monoclinic Nb$_{2}$Rh$_{5}$Pt$_{5}$ (100) in C2/m, #12, 15.6-Å-thick slab by HSE06 → density of states within about 0.2 eV of the Fermi level 0.676 states/eV per atom
orthorhombic ErSnGe in Cmcm, #63 by PBEsol → density of states within about 0.2 eV of the Fermi level 2.696 states/eV per atom, spin polarisation near the Fermi level -82.17 %, largest spin moment on one atom 2.558 μB
orthorhombic MnO$_{2}$ (manganese dioxide) in Pnnm, #58, neutral missing O atom, 24-atom supercell by HISS → net spin moment of the cell 0.000 μB, largest spin moment on one atom 3.320 μB
tetragonal Au$_{2}$PdSn (100) in I$\bar{4}$m2, #119, 6.1-Å-thick slab by HSE06 (remark: doubtful: it includes the strain energy of another functional's geometry) → surface energy 0.91 J/m2
triclinic Ga$_{7}$P$_{2}$As$_{2}$Sb$_{3}$ in P1, #1, Cd-on-Ga substitution (next to 4 Sb), 1 out of 14 by vdW-DF3-opt1 (remark: doubtful: it includes the strain energy of another functional's geometry) → substitution energy 0.74 eV
cubic MgCu$_{4}$In in F$\bar{4}$3m, #216, Au-on-Cu substitution, 1 out of 16 by r2SCAN → substitution energy -0.30 eV
triclinic Si$_{3}$C$_{2}$Ge in P1, #1, Al-on-Si substitution (site 1 of 6), 1 out of 12 by vdW-DF2 → density of states within about 0.4 eV of the Fermi level 0.092 states/eV per atom
tetragonal Si$_{2}$C (disilicon carbide) in I$\bar{4}$m2, #119, (100) facet, 9.7-Å-thick slab by MS0 (remark: doubtful: the k-mesh, or the interpolation on it, may be too coarse) → work function 4.59 eV
hexagonal Mg$_{9}$Si$_{5}$ in P6$_{3}$/m, #176, Mn-on-Mg substitution (4-fold site), 1 out of 18 by HSE06 → substitution energy 0.12 eV
tetragonal Hf$_{4}$FeIr$_{3}$ in I4/mmm, #139, neutral missing Ir atom (8-fold site), 32 atoms per supercell, pure elements as reference by r2SCAN (remark: doubtful) → defect formation energy 2.99 eV
orthorhombic Co$_{4}$Hf$_{2}$SiGe$_{3}$ in Amm2, #38 by PBEsol (remark: doubtful: it relaxed to a cell whose proportions differ from the given one's by over 8%) → calculated band gap 0.00 eV
orthorhombic LaNi$_{2}$In in Pmma, #51 by HSE06 → density of states within about 0.4 eV of the Fermi level 0.416 states/eV per atom
trigonal In$_{2}$PAs in P3m1, #156, neutral missing As atom (site 3 of 4), 48 atoms per supercell, pure elements as reference by PBEsol (remark: doubtful) → defect formation energy 2.34 eV
In6Se3S5 in R3m, Cd substituting for In (next to 4 S), 1 in 12 by PET-OMat-S (machine-learned potential) → substitution energy -0.62 eV
NaICl2 in P63/mmc, (10-10) surface, 11.4 Å film by r2SCAN → surface energy 0.10 J/m2
monoclinic Ti$_{5}$Co$_{6}$Cu in C2/m, #12, neutral missing Co atom (13-fold site), 24-atom supercell by HSE06 → density of states within about 0.4 eV of the Fermi level 0.379 states/eV per atom
tetragonal Ca$_{3}$Cu$_{2}$ in P4/mbm, #127 by PBEsol → density of states within about 0.4 eV of the Fermi level 0.668 states/eV per atom
hexagonal MgLaCu in P$\bar{6}$2m, #189 by LDA → density of states within about 0.2 eV of the Fermi level 0.929 states/eV per atom
Pt2Te in P63/mmc, (0001) surface, 8.7 Å film by HISS → work function 5.10 eV
cubic Ru$_{2}$GeSi in Fm$\bar{3}$m, #225 by r2SCAN+rVV10 → density of states within about 0.4 eV of the Fermi level 0.170 states/eV per atom
cubic Ni$_{2}$GeO$_{4}$ (nickel germanate) in Fd$\bar{3}$m, #227, Li-on-Ni substitution, 1 out of 8 by HSE06 → calculated widest gap near the Fermi level 2.095 eV, calculated gap between filled and empty levels 0.000 eV, net spin moment of the cell 13 μB, largest spin moment on one atom 1.703 μB
Pt$_{5}$In, (010) film, film thickness ~8 Å, {110}-oriented with respect to the parent cubic axes, Rh in place of the outermost Pt by HISS (remark: doubtful) → net moment 0.56 μB/atom
monoclinic CaBiTeSeBr in C2/m, #12 by r2SCAN → calculated band gap 1.83 eV
hexagonal YbZnSn (10$\bar{1}$0) in P6$_{3}$mc, #186, 4.0-Å-thick slab by r2SCAN → surface energy 1.07 J/m2